DFT results

Be<sub>2</sub>Li<sub>2</sub>PAs (P4mm) was studied in PET-OMAD-S (machine-learned potential), where its elastic stiffness c44 equals 38.80 GPa, its Hill-averaged Poisson ratio equals 0.224, its longitudinal wave velocity of the polycrystalline aggregate equals 6.382 km/s, its polycrystalline transverse sound velocity equals 3.804 km/s and its Debye temperature Θ<sub>D</sub> from the average sound velocity equals 527.6 K.

Within HSE06, Zn<sub>2</sub>TiMg (Fm-3m) is found to have an elastic stiffness c44 of 72.23 GPa, a Hill-averaged Poisson ratio of 0.258, a longitudinal wave velocity of the polycrystalline aggregate of 5.397 km/s, a polycrystalline transverse sound velocity of 3.083 km/s and a Debye temperature Θ<sub>D</sub> from the average sound velocity of 403.5 K.

Mg2Zn5S7 (R3m) was studied in MACE-MPA-0 (machine-learned potential), where its elastic stiffness c44 equals 21.26 GPa, its Hill-averaged Poisson ratio equals 0.324, its longitudinal wave velocity of the polycrystalline aggregate equals 5.455 km/s, its polycrystalline transverse sound velocity equals 2.781 km/s and its Debye temperature Θ<sub>D</sub> from the average sound velocity equals 335.9 K.

Within PET-OMAD-S (machine-learned potential), YVN2 (R-3m) is found to have an elastic stiffness c44 of 170.7 GPa, a Hill-averaged Poisson ratio of 0.225, a longitudinal wave velocity of the polycrystalline aggregate of 8.239 km/s, a polycrystalline transverse sound velocity of 4.905 km/s and a Debye temperature Θ<sub>D</sub> from the average sound velocity of 730.9 K.

MoAl<sub>2</sub>Sr<sub>2</sub>BaO<sub>9</sub> (P-3m1) was studied in PET-MAD-S 1.6+D3(BJ) (machine-learned potential), where its elastic stiffness c44 equals 82.04 GPa, its highest Γ-point phonon frequency of the simulation cell equals 799.3 cm^-1, its mixing energy relative to Sr<sub>3</sub>Al<sub>2</sub>MoO<sub>9</sub> and Ba<sub>3</sub>Al<sub>2</sub>MoO<sub>9</sub> in the P-3m1 structure equals 11.44 meV/atom, its Hill-averaged Poisson ratio equals 0.245, its longitudinal wave velocity of the polycrystalline aggregate equals 7.203 km/s and its polycrystalline transverse sound velocity equals 4.184 km/s.

Bi<sub>2</sub>Cd<sub>2</sub>RbCs (P4mm) was studied in MACE-MPA-0 (machine-learned potential), where its elastic stiffness c44 equals 5.72 GPa, its Hill-averaged Poisson ratio equals 0.285, its longitudinal wave velocity of the polycrystalline aggregate equals 2.018 km/s, its polycrystalline transverse sound velocity equals 1.107 km/s and its Debye temperature Θ<sub>D</sub> from the average sound velocity equals 108.0 K.

Within PBEsol, SnGe3Si8 (P3m1) is found to have an elastic stiffness c44 of 46.39 GPa, a Hill-averaged Poisson ratio of 0.245, an empirically predicted hardness H<sub>V</sub> of 7.401 GPa, a longitudinal wave velocity of the polycrystalline aggregate of 6.370 km/s, a polycrystalline transverse sound velocity of 3.701 km/s and a Debye temperature Θ<sub>D</sub> from the average sound velocity of 438.3 K.

Within PET-MAD-S 1.6 (machine-learned potential), ordered Sn<sub>0.1</sub>Ge<sub>0.3</sub>Si<sub>0.6</sub> (I-4m2) is found to have an elastic stiffness c44 of 55.01 GPa, a Hill-averaged Poisson ratio of 0.256, an empirically predicted hardness H<sub>V</sub> of 6.693 GPa, a longitudinal wave velocity of the polycrystalline aggregate of 5.980 km/s, a polycrystalline transverse sound velocity of 3.425 km/s and a Debye temperature Θ<sub>D</sub> from the average sound velocity of 403.1 K.

Within PBEsol, HgHfTe<sub>2</sub> (P3m1) is found to have an elastic stiffness c44 of -4.98 GPa.

Within PET-OMAD-S (machine-learned potential), PdKNaH<sub>2</sub> (I4mm) is found to have an elastic stiffness c44 of 17.07 GPa, a Hill-averaged Poisson ratio of 0.179, a longitudinal wave velocity of the polycrystalline aggregate of 3.525 km/s, a polycrystalline transverse sound velocity of 2.204 km/s and a Debye temperature Θ<sub>D</sub> from the average sound velocity of 276.2 K.

Within PET-OMAD-S (machine-learned potential), B<sub>4</sub>AsBi<sub>3</sub> (I-42m) is found to have an elastic stiffness c44 of 69.82 GPa, a highest Γ-point phonon frequency of the simulation cell of 599.1 cm^-1, a Hill-averaged Poisson ratio of 0.242, a longitudinal wave velocity of the polycrystalline aggregate of 4.353 km/s, a polycrystalline transverse sound velocity of 2.540 km/s and a Debye temperature Θ<sub>D</sub> from the average sound velocity of 318.2 K.

Within PBEsol, rock-salt InP (Fm-3m) is found to have an elastic stiffness c44 of 27.48 GPa, a Hill-averaged Poisson ratio of 0.299, a longitudinal wave velocity of the polycrystalline aggregate of 4.815 km/s, a polycrystalline transverse sound velocity of 2.576 km/s and a Debye temperature Θ<sub>D</sub> from the average sound velocity of 313.9 K. When InP (F-43m) is measured, the longitudinal speed of sound is 4.99 km/s and the Debye temperature is 321 K. When InP (zincblende, F-43m) is measured, the Poisson's ratio is 0.37 (single crystal, 300 K, stress and strain within (111) plane, derived from measured elastic constants, ultrasound velocity) and the transverse speed of sound is 3.1 km/s (300 K).

Within EAM (force field), TiTa5Pt2 (P-4m2) is found to have an elastic stiffness c44 of 28.13 GPa, a Hill-averaged Poisson ratio of 0.374, a longitudinal wave velocity of the polycrystalline aggregate of 3.836 km/s, a polycrystalline transverse sound velocity of 1.722 km/s and a Debye temperature Θ<sub>D</sub> from the average sound velocity of 220.7 K.

ZnCd<sub>2</sub>MgS<sub>4</sub> (P3m1) was studied in PET-MAD-S 1.6 (machine-learned potential), where its elastic stiffness c44 equals 16.30 GPa, its Hill-averaged Poisson ratio equals 0.359, its longitudinal wave velocity of the polycrystalline aggregate equals 4.703 km/s, its polycrystalline transverse sound velocity equals 2.203 km/s and its Debye temperature Θ<sub>D</sub> from the average sound velocity equals 258.8 K.

Li<sub>2</sub>NaF<sub>3</sub> (I4/mmm) was studied in PBEsol, where its elastic stiffness c44 equals 13.74 GPa.

Ag<sub>3</sub>PtTa<sub>2</sub> (R-3m) was studied in PET-MAD-S 1.6 (machine-learned potential), where its elastic stiffness c44 equals 61.24 GPa, its Hill-averaged Poisson ratio equals 0.341, its longitudinal wave velocity of the polycrystalline aggregate equals 4.369 km/s, its polycrystalline transverse sound velocity equals 2.146 km/s and its Debye temperature Θ<sub>D</sub> from the average sound velocity equals 278.4 K.

Within MACE-MPA-0 (machine-learned potential), GaIrMgSr (R3m) is found to have an elastic stiffness c44 of 19.21 GPa, a Hill-averaged Poisson ratio of 0.293, a longitudinal wave velocity of the polycrystalline aggregate of 3.295 km/s, a polycrystalline transverse sound velocity of 1.784 km/s and a Debye temperature Θ<sub>D</sub> from the average sound velocity of 205.7 K.

AuNbB (P-62m) was studied in MACE-MPA-0 (machine-learned potential), where its elastic stiffness c44 equals 114.8 GPa, its Hill-averaged Poisson ratio equals 0.365, its longitudinal wave velocity of the polycrystalline aggregate equals 5.234 km/s, its polycrystalline transverse sound velocity equals 2.416 km/s and its Debye temperature Θ<sub>D</sub> from the average sound velocity equals 341.0 K.

Within PET-OMat-S (machine-learned potential), PbBaTe<sub>2</sub> (R-3m) is found to have an elastic stiffness c44 of 27.94 GPa, a Hill-averaged Poisson ratio of 0.274, a longitudinal wave velocity of the polycrystalline aggregate of 2.979 km/s, a polycrystalline transverse sound velocity of 1.663 km/s and a Debye temperature Θ<sub>D</sub> from the average sound velocity of 161.2 K.

AlPtY (P-62m) was studied in PBEsol, where its elastic stiffness c44 equals 59.84 GPa, its Hill-averaged Poisson ratio equals 0.350, its longitudinal wave velocity of the polycrystalline aggregate equals 4.393 km/s, its polycrystalline transverse sound velocity equals 2.109 km/s and its Debye temperature Θ<sub>D</sub> from the average sound velocity equals 263.5 K.

MoAs (P-6m2) was studied in PET-OMAD-S (machine-learned potential), where its elastic stiffness c44 equals 135.8 GPa, its Hill-averaged Poisson ratio equals 0.287, its longitudinal wave velocity of the polycrystalline aggregate equals 5.854 km/s, its polycrystalline transverse sound velocity equals 3.199 km/s and its Debye temperature Θ<sub>D</sub> from the average sound velocity equals 423.8 K.

AlRh<sub>2</sub>Si<sub>2</sub> (P-3m1) was studied in MACE-MPA-0 (machine-learned potential), where its elastic stiffness c44 equals 48.02 GPa, its Hill-averaged Poisson ratio equals 0.350, its longitudinal wave velocity of the polycrystalline aggregate equals 6.405 km/s, its polycrystalline transverse sound velocity equals 3.075 km/s and its Debye temperature Θ<sub>D</sub> from the average sound velocity equals 419.2 K.

Cu<sub>2</sub>SrP (I-4m2) was studied in PET-OMat-S (machine-learned potential), where its elastic stiffness c44 equals 28.23 GPa, its Hill-averaged Poisson ratio equals 0.287, its longitudinal wave velocity of the polycrystalline aggregate equals 4.558 km/s, its polycrystalline transverse sound velocity equals 2.490 km/s and its Debye temperature Θ<sub>D</sub> from the average sound velocity equals 304.3 K.

Within SevenNet-0 (machine-learned potential), CdGa2O4 (P-42m) is found to have an elastic stiffness c44 of 31.99 GPa and a Hill-averaged Poisson ratio of 0.338.

In<sub>4</sub>Ag<sub>2</sub>Ni (R-3m) was studied in SevenNet-0 (machine-learned potential), where its elastic stiffness c44 equals 24.28 GPa, its Hill-averaged Poisson ratio equals 0.412, its longitudinal wave velocity of the polycrystalline aggregate equals 3.082 km/s, its polycrystalline transverse sound velocity equals 1.194 km/s and its Debye temperature Θ<sub>D</sub> from the average sound velocity equals 143.3 K.

Ga<sub>3</sub>B<sub>3</sub>As<sub>4</sub>Sb<sub>2</sub> (P3m1) was studied in PET-OMat-S (machine-learned potential), where its elastic stiffness c44 equals 40.69 GPa, its Hill-averaged Poisson ratio equals 0.261, its empirically predicted hardness H<sub>V</sub> equals 6.282 GPa, its longitudinal wave velocity of the polycrystalline aggregate equals 4.908 km/s, its polycrystalline transverse sound velocity equals 2.790 km/s and its Debye temperature Θ<sub>D</sub> from the average sound velocity equals 338.4 K.

Hg<sub>3</sub>ZnSeTe<sub>3</sub> (R3m) was studied in Stillinger-Weber (force field), where its elastic stiffness c44 equals 15.66 GPa, its Hill-averaged Poisson ratio equals 0.343, its longitudinal wave velocity of the polycrystalline aggregate equals 3.018 km/s, its polycrystalline transverse sound velocity equals 1.477 km/s and its Debye temperature Θ<sub>D</sub> from the average sound velocity equals 157.5 K.

Within PET-MAD-S 1.6 (machine-learned potential), ordered Sn<sub>0.4</sub>Ge<sub>0.2</sub>Si<sub>0.4</sub> (R-3m) is found to have an elastic stiffness c44 of 26.75 GPa, a Hill-averaged Poisson ratio of 0.283, an empirically predicted hardness H<sub>V</sub> of 4.497 GPa, a longitudinal wave velocity of the polycrystalline aggregate of 4.602 km/s, a polycrystalline transverse sound velocity of 2.532 km/s and a Debye temperature Θ<sub>D</sub> from the average sound velocity of 282.9 K.

Within PET-OMat-S (machine-learned potential), WZnN<sub>2</sub> (P6<sub>3</sub>mc) is found to have an elastic stiffness c44 of 66.04 GPa, a Hill-averaged Poisson ratio of 0.286, a longitudinal wave velocity of the polycrystalline aggregate of 6.306 km/s, a polycrystalline transverse sound velocity of 3.454 km/s and a Debye temperature Θ<sub>D</sub> from the average sound velocity of 518.3 K.

Within SevenNet-0 (machine-learned potential), FeNdSi<sub>3</sub> (I4mm) is found to have an elastic stiffness c44 of 33.38 GPa, a Hill-averaged Poisson ratio of 0.345, a longitudinal wave velocity of the polycrystalline aggregate of 5.321 km/s, a polycrystalline transverse sound velocity of 2.590 km/s and a Debye temperature Θ<sub>D</sub> from the average sound velocity of 339.6 K.

Within PBEsol, MnRb<sub>2</sub>Cl<sub>5</sub>Br (I4mm) is found to have an elastic stiffness c44 of 9.11 GPa, a largest local spin magnetic moment μ<sub>spin</sub> of 2.809 μB, a Hill-averaged Poisson ratio of 0.266, a longitudinal wave velocity of the polycrystalline aggregate of 2.659 km/s, a polycrystalline transverse sound velocity of 1.502 km/s and a Debye temperature Θ<sub>D</sub> from the average sound velocity of 166.1 K.

AgGeP (R3m) was studied in PET-OMat-S+D3(BJ) (machine-learned potential), where its elastic stiffness c44 equals 3.82 GPa and its Hill-averaged Poisson ratio equals 0.348.